Calculated properties

crystal, case, functional, remark, result
amorphous InGaZnO4 quenched at 270 K/ps, "O atom (bonded to 1 In and 2 Ga; to 2 In and 2 Ga without the defect; 3.65 Å from the defect) at interstitial H (charge +1; as a hydroxyl; nearest metals Zn at 2.4 Å, In at 2.6 Å, Ga at 2.6 Å, In at 2.8 Å and In at 2.9 Å)", r²SCAN, such values missed their lab check; a learned potential made the glass, C_Q(¹⁷O) 3.64 MHz; asymmetry parameter η of the electric field gradient tensor 0.46
non-crystalline Ga-Zn oxide of metal composition Ga:Zn = 5:1, "O atom (bonded to 2 Ga and 1 Zn at 1.84 to 1.93 Å), melt-quench model no. 1, without defects", r²SCAN, such values missed their lab check; a learned potential made the glass, C_Q(¹⁷O) 5.25 MHz; asymmetry parameter η of the electric field gradient tensor 0.23
amorphous In-Ga oxide (In:Ga = 1:2), "O atom (bonded to 2 In and 1 Ga at 1.86 to 2.17 Å), defect-free, quenched sample 1", HSE06 on r2SCAN geometries, such values missed their lab check; a learned potential made the glass, C_Q(¹⁷O) 5.13 MHz
amorphous In-Ga-Zn oxide (In:Ga:Zn = 2:1:1), "O atom (bonded to 2 In and 1 Ga; 3.45 Å from the defect) at an O vacancy holding two H (charge +2; as one H on metal and a hydroxyl; the missing O was bonded to 3 In; nearest metals In at 1.9 Å, In at 2.1 Å, In at 2.3 Å, In at 3.1 Å and Ga at 3.3 Å)", r²SCAN, such values missed their lab check; a learned potential made the glass, C_Q(¹⁷O) 3.21 MHz; asymmetry parameter η of the electric field gradient tensor 0.73
a-InGaZnO (In:Ga:Zn = 4:2:3), "O atom (bonded to 4 In; 2.87 Å from the defect) at an O vacancy holding one H (charge +1; as H on metal; the missing O was bonded to 2 In and 1 Zn; nearest metals In at 2.0 Å, Zn at 2.1 Å, In at 2.1 Å, Ga at 3.5 Å and In at 3.5 Å)", LAK on r2SCAN geometries, such values missed their lab check; a learned potential made the glass, C_Q(¹⁷O) 2.31 MHz
non-crystalline In-Zn oxide of metal composition In:Zn = 1:1, "O atom (neighbours Zn at 1.94 Å (which has 4 O), In at 2.08 Å (6 O), In at 2.17 Å (6 O), In at 2.18 Å (5 O); 2.93 Å from the defect) at an O vacancy holding two H (charge 0; as two H on metals; the missing O was bonded to 4 In; nearest metals In at 2.1 Å, In at 2.1 Å, In at 2.3 Å, In at 2.5 Å and In at 3.5 Å)", HSE06 on r2SCAN geometries, "such values missed their lab check; a learned potential made the glass; includes a lasting rearrangement of the glass; the sign means little, as η is near 1", C_Q(¹⁷O) 1.91 MHz; asymmetry parameter η of the electric field gradient tensor 0.94
a-InGaZnO (In:Ga:Zn = 1:3:6), "O atom (bonded to 4 Zn at 1.91 to 2.02 Å), melt-quench model no. 3, without defects", LAK on r2SCAN geometries, such values missed their lab check; a learned potential made the glass, C_Q(¹⁷O) -1.73 MHz
amorphous In-Ga-Zn oxide (In:Ga:Zn = 1:1:4), "O atom (bonded to 1 In and 3 Zn; 3.44 Å from the defect) at interstitial H (charge +1; as a hydroxyl; nearest metals Ga at 2.5 Å, Zn at 2.5 Å, Zn at 2.5 Å, Zn at 2.6 Å and Zn at 2.9 Å)", HSE06 on r2SCAN geometries, such values missed their lab check; a learned potential made the glass, C_Q(¹⁷O) -2.07 MHz
non-crystalline In-Ga oxide of metal composition In:Ga = 1:5, "O atom (bonded to 3 Ga; 3.40 Å from the defect) at interstitial H (charge -1; as a hydroxyl; nearest metals Ga at 2.6 Å, Ga at 2.6 Å, Ga at 2.7 Å, Ga at 2.8 Å and Ga at 2.8 Å)", HSE06 on r2SCAN geometries, "such values missed their lab check; a learned potential made the glass; metals trap two of the electrons, and in HSE06 such forms are almost never as stable as charge +1; includes a lasting rearrangement of the glass", C_Q(¹⁷O) 4.78 MHz
non-crystalline Ga-Zn oxide of metal composition Ga:Zn = 1:5, "O atom (bonded to 1 Ga and 3 Zn at 1.81 to 2.20 Å), melt-quench model no. 1, without defects", r²SCAN, such values missed their lab check; a learned potential made the glass, C_Q(¹⁷O) 3.45 MHz; asymmetry parameter η of the electric field gradient tensor 0.24
non-crystalline In-Ga oxide of metal composition In:Ga = 3:1, "O atom (bonded to 3 In and 1 Ga; 2.96 Å from the defect) at an O vacancy (charge +2; the missing O was bonded to 3 In; nearest metals In at 2.3 Å, In at 2.5 Å, In at 2.6 Å, In at 2.6 Å and Ga at 3.5 Å)", LAK on r2SCAN geometries, such values missed their lab check; a learned potential made the glass, C_Q(¹⁷O) -2.15 MHz
non-crystalline In-Ga oxide of metal composition In:Ga = 2:1, "O atom (neighbours In at 2.06 Å (which has 4 O), In at 2.06 Å (4 O), In at 2.39 Å (6 O); 3.32 Å from the defect) at interstitial H (charge -1; as H on metal; nearest metals Ga at 1.8 Å, In at 1.8 Å, In at 2.9 Å, Ga at 3.0 Å and Ga at 3.3 Å)", HSE06 on r2SCAN geometries, such values missed their lab check; a learned potential made the glass; usually not the lowest form at this charge, C_Q(¹⁷O) 6.27 MHz; asymmetry parameter η of the electric field gradient tensor 0.70
a-InGaZnO (In:Ga:Zn = 1:3:2), "O atom (bonded to 1 Ga and 2 Zn at 1.83 to 1.96 Å), melt-quench model no. 2, without defects", r2SCAN with semicore states, such values missed their lab check; a learned potential made the glass, C_Q(¹⁷O) 5.06 MHz
amorphous Ga2O3, "O atom (bonded to 3 Ga at 1.86 to 1.92 Å) (the higher in coupling of 2 such), defect-free, quenched sample 3", HSE06 on r2SCAN geometries, such values missed their lab check; a learned potential made the glass, C_Q(¹⁷O) 5.37 MHz
non-crystalline Ga-Zn oxide of metal composition Ga:Zn = 1:2, "O atom (bonded to 1 Ga and 3 Zn; 3.79 Å from the defect) at interstitial H (charge -1; as H on metal; nearest metals Ga at 1.6 Å, Zn at 1.8 Å, Zn at 2.8 Å, Ga at 2.9 Å and Ga at 2.9 Å)", HSE06 on r2SCAN geometries, such values missed their lab check; a learned potential made the glass; usually not the lowest form at this charge, C_Q(¹⁷O) -2.40 MHz
amorphous In-Ga-Zn oxide (In:Ga:Zn = 1:2:1), "O atom (bonded to 3 Ga at 1.84 to 1.93 Å) (the lower in coupling of 2 such), defect-free, quenched sample 3", r²SCAN, such values missed their lab check; a learned potential made the glass, C_Q(¹⁷O) 4.53 MHz; asymmetry parameter η of the electric field gradient tensor 0.41